DFT results

- the first intermediate in the aqueous cleavage of the Si-Sb bond of SiH2(OH)-SbH2 (a cluster model of antimony-doped silicon) by HF, 3 further explicit waters, etchant at 1 mol/L, associative path; at this point: adduct: B3LYP-D4/C-PCM Si-Sb distance (bond to the leaving group) 2.821 Å, Si-F distance (new bond) 1.752 Å, angle between the new bond and the bond to the leaving group 176 degrees
- second transition state in the aqueous cleavage of the Si-Sb bond of SiH2(OH)-SbH2 (a cluster model of antimony-doped silicon) by F⁻, 3 further explicit waters, etchant at 1 mol/L, associative path; at this point: Si-Sb breaks: B3LYP-D4/C-PCM Si-Sb distance (bond to the leaving group) 3.273 Å, magnitude of the imaginary frequency 50 cm-1
- first intermediate in the aqueous oxidation of the Si-Sb bond of SiH2(OH)-SbH2 (a cluster model of antimony-doped silicon) by peracetic acid, 3 further explicit waters, etchant at 1 mol/L, multistep oxidation; at this point: with the bond whole after the oxidant has split: B3LYP-D4/C-PCM Si-Sb distance (bond to the leaving group) 2.631 Å